Simulation summary

formula & symmetry & functional & result \\
\hline
Sr$_{2}$TaWO$_{6}$ & Fm$\bar{3}$m, cubic & HSE06 hybrid DFT & sizes of the largest moments within atomic spheres (W) 1.23 μB \\
Cs$_{2}$CuBr$_{2}$Cl$_{2}$ & Cmce, orthorhombic & r2SCAN+U+rVV10 & net moment 0.14 μB/atom \\
InBi$_{2}$ & P2$_{1}$/m, monoclinic & r2SCAN+rVV10 & theoretical band gap 0.00 eV \\
As$_{2}$OS$_{2}$ & P$\bar{1}$, triclinic & r2SCAN+rVV10 & electrons per atom (filled shells, As 4s) 1.7; band centre from the valence band top (filled shells, As 4s) -9.34 eV; electrons per atom (filled shells, As 4p) 2.1; band centre from the valence band top (filled shells, As 4p) -3.75 eV; electrons per atom (filled shells, O 2p) 4.8; band centre from the valence band top (filled shells, O 2p) -4.17 eV \\
MgZn(SO4)2 & P21/c & r2SCAN meta-GGA & mean Bader basin volume (Mg) 4.8 Å³; mean Bader basin volume (Zn) 9.3 Å³; mean Bader basin volume (S) 3.4 Å³; mean Bader basin volume (O) 14.5 Å³ \\
C$_{12}$H$_{24}$N$_{6}$O$_{6}$S$_{4}$ & P$\bar{1}$, triclinic & r2SCAN+rVV10 & nearest neighbours (H–N) 1.02 Å; nearest neighbours (C–H) 1.08 Å; nearest neighbours (C–N) 1.33 Å; nearest neighbours (C–C) 1.36 Å; nearest neighbours (O–S) 1.47 Å; nearest neighbours (C–S) 1.73 Å \\
Mg$_{3}$Ag$_{2}$In & P4/mmm, tetragonal & r2SCAN meta-GGA & bulk modulus 59 GPa \\
BaCeN$_{2}$ & P6$_{3}$/mmc, hexagonal & r2SCAN meta-GGA & r2SCAN gap without the coupling 0.95 eV \\
CaLa2Ni4In2 & C2/m & r2SCAN meta-GGA & mean Bader charge (Ca) 1.38 e; mean Bader charge (La) 1.24 e; mean Bader charge (Ni) -0.78 e; mean Bader charge (In) -0.36 e \\
SiSe$_{2}$ (silicon(IV) selenide) & P2$_{1}$/c, monoclinic & r2SCAN+rVV10 & electrons per atom (filled shells, Si 3p) 2.3; electrons per atom (filled shells, Se 4p) 4.4; band centre from the valence band top (filled shells, Se 4p) -2.32 eV \\
YRu$_{6}$As$_{4}$ & P$\bar{6}$m2, hexagonal & r2SCAN meta-GGA & permittivity at 633 nm (ε1) 5.8; permittivity at 633 nm (ε2) 21 \\
Zr6SnBi & Pm-3 & r2SCAN meta-GGA & permittivity at 633 nm (ε1) -3.6; permittivity at 633 nm (ε2) 20 \\